Computed values

formula	case	method	remark	d_C-H [Å]	d_C-N [Å]	C–C bond length [Å]	z − z(top heavy atom of the adsorbate-free surface) [Å]
bare a-InGaZnO₄	C atom (bonded to H, N and C; one of 2 alike) of intact adsorbed pyridine, areal coverage of 0.86 per square nanometer	r2SCAN+rVV10	one small patch, and a learned potential made the glass	1.09	1.35	1.38	0.8